DFT results

Formula, System, Theory, Mean bond length from Cd to water [Å], Mean number of hydrogen bonds donated to the outer waters, Mean number of hydrogen bonds accepted from the outer waters
[Cd(H₂O)₇]2+ in water, "capped trigonal prismatic, singlet", B3LYP-D4/C-PCM with 12 explicit outer waters, 2.422, 13.5, 3.5